DFT results

With RPBE//rev-vdW-DF2, we obtain for the reaction MoI* → Mo* + I* on Si-terminated Mo3Si(110) precovered with 11.8 Si per nm² (1.35 nm² cell) (remark: this method puts whole depositions too far uphill; the surface itself rearranges) a reaction energy relative to isolated adsorbed species, without coadsorbate interactions of 0.20 eV.
With PBE0-D3(BJ) on r²SCAN+rVV10 geometries, we obtain for the reaction Si-CH3 + CH3OH → Si-OCH3 + CH4 of one molecule with one Si-CH3 bond in OSG network (SiCOH) of composition Si$_{22}$C$_{22}$O$_{33}$H$_{66}$ with as many CH3 groups as silicon atoms (at one 1.84 Å bond picked as typical, with the attacked Si bonded to 3 O and 1 C, and the leaving C to 3 H and 1 Si at angles of 110°, 111° and 112° to the bond) (remark: the same calculation in r2SCAN+rVV10 missed its lab check on reaction energies; the glass is a bond-switching model) a reaction energy E$_{rxn}$ (w.r.t. the isolated molecule and bare glass, by-product outgassed, negative if downhill) of -1.10 eV.
With RPBE//rev-vdW-DF2, we obtain for the reaction AlH2(N(CH3)3)* → AlH2* + N(CH3)3* on Al/Cu-terminated θ-CuAl2(101) (remark: this method puts whole depositions too far uphill) a reaction energy relative to isolated adsorbed species, without coadsorbate interactions of 0.30 eV.
Calculations on the loss of one H atom from adsorbed CH$_{3}$CH$_{2}$I to the Ru(0001) surface, leaving CH$_{3}$CHI* and H*, at an iodine precoverage of 4.9 atoms per nm² (1.02 nm² cell) with r²SCAN+rVV10//rev-vdW-DF2 (remark: not checked against measurements) yield a reaction energy relative to isolated adsorbed species, without coadsorbate interactions of 0.35 eV.
Calculations on the reaction CuH* + H* → Cu* + H2* on Al/Cu-terminated η2-CuAl(001) (axes b < c < a) with rev-vdW-DF2 (remark: this method puts whole depositions too far uphill) yield a reaction energy relative to isolated adsorbed species, without coadsorbate interactions of 0.89 eV.
Calculations on the reaction SnCl2(g) → SnCl2* (addition to dangling bonds; the Sn atom bridges the two sites) at neighbouring atoms of two dimers in one row (bare Ge and bare Ge) on clean Ge(001)-2×1 (2.56 nm² cell) with HSE06-D3(BJ)//r²SCAN+rVV10 (remark: not checked against measurements; other bonds change too) yield a reaction energy from separated reactants to product of -2.23 eV.
With r²SCAN+rVV10, we obtain for the reaction Zn-O + HBr → Zn-Br + H-O of one molecule with one Zn-O bond in a-InGaZnO$_{4}$ (at one 2.05 Å bond picked for a low transition state, with the attacked Zn bonded to 4 O, and the leaving O to 2 Ga and 2 Zn at angles of 99°, 113° and 126° to the bond) (remark: this method missed its lab check on reaction energies; a learned potential made the glass; other bonds change too; the search is unsure in glasses with a metal; the molecule falls apart with no barrier) a reaction energy relative to the gas-phase molecule and the pristine glass (negative = exothermic) of -0.20 eV.
Calculations on the reaction Ni(tmeda)Cl2* → Ni(tmeda)Cl* + Cl* on Ni/Si-terminated NiSi(010) (axes b < a < c) (tmeda: tetramethylethylenediamine) with r²SCAN+rVV10//rev-vdW-DF2 (remark: this method puts whole depositions too far uphill; may be bound too weakly, as this method favours another spin) yield a reaction energy relative to isolated adsorbed species, without coadsorbate interactions of -0.81 eV.
Calculations on the elementary step [CH$_{3}$][N]1[Si]2[N]([CH$_{3}$])[C]12[CH$_{3}$]* → cyclo[C(CH$_{3}$)N(CH$_{3}$)SiN(CH$_{3}$)]* on the Ni(111) surface with optB88-vdW//rev-vdW-DF2 (remark: not checked against measurements) yield a reaction energy relative to isolated adsorbed species, without coadsorbate interactions of 0.45 eV.
With rev-vdW-DF2//r²SCAN+rVV10, we obtain for the ligand transfer F* + SiH2Cl2 → Cl* + SiH2FCl, which hands Cl to a top Ga atom (originally bonded to 3 F and 2 O) on fluorinated β-Ga$_{2}$O$_{3}$(010) with 11.6 F/nm² (1.37 nm² cell) (remark: not checked against measurements; the ligand ends on another atom; the surface is metastable, as it has a lower form) a reaction energy from the most strongly bound state found to the separated products of 0.71 eV.
Calculations on the reaction Ir(MeCp)(chd)* + O* → Ir(MeCp)* + cyclo[CH(O)CHCH2CH2CHCH]* on Ir(100) (chd: 1,3-cyclohexadiene) with RPBE//rev-vdW-DF2 (remark: this method puts whole depositions too far uphill; an adsorbate's ring lies on the surface, and has nearly left its metal) yield a reaction energy relative to isolated adsorbed species, without coadsorbate interactions of -0.99 eV.
Calculations on Al(CH$_{3}$)Cl* → AlCl* + CH$_{3}$* on Al-terminated Ni$_{2}$Al$_{3}$(10-11) with optB88-vdW//rev-vdW-DF2 (remark: this method puts whole depositions too far uphill) yield a reaction energy relative to isolated adsorbed species, without coadsorbate interactions of -0.36 eV.